Q: What does Boltzmann equation in the hybrid HSE06, with Ca's mass set to 10 give for CaZrSi2O7 [C2] (temperature: 300, mass of: Ca, mass: 10.0)?
A: The relative coherence contribution to the lattice thermal conductivity at 300 K (BTE, HSE06, mass of one element modified) is 12.54 %, the four-phonon scattering fraction for heat-carrying phonons at 300 K (BTE, HSE06, one element's mass changed) is 17.1 %, the MFP above which phonons carry half of the heat at 300 K (HSE06 Boltzmann transport, mass of one element altered) is 14.4 nm, the a-axis lattice thermal conductivity at 300 K (BTE, HSE06, atomic mass of one element modified) is 3.62 W/(m·K), the BTE-calculated LTC along the b axis at 300 K using the HSE06 hybrid functional with one element assigned a different mass is 3.07 W/(m·K) and the HSE06 phonon thermal conductivity in the c direction at 300 K from the Boltzmann transport equation with the mass of one atomic species changed is 4.85 W/(m·K).

Q: What does Boltzmann equation in the hybrid HSE06, with Mg's mass set to 65.4 give for wurtzite-derived MgGeN2 (temperature: 300, mass of: Mg, mass: 65.4)?
A: The relative coherence contribution to the lattice thermal conductivity at 300 K (BTE, HSE06, mass of one element modified) is 0.47 %, the four-phonon scattering fraction for heat-carrying phonons at 300 K (BTE, HSE06, one element's mass changed) is 2.5 %, the MFP above which phonons carry half of the heat at 300 K (HSE06 Boltzmann transport, mass of one element altered) is 336.5 nm, the a-axis lattice thermal conductivity at 300 K (BTE, HSE06, atomic mass of one element modified) is 54.44 W/(m·K), the BTE-calculated LTC along the b axis at 300 K using the HSE06 hybrid functional with one element assigned a different mass is 56.29 W/(m·K) and the HSE06 phonon thermal conductivity in the c direction at 300 K from the Boltzmann transport equation with the mass of one atomic species changed is 58.04 W/(m·K).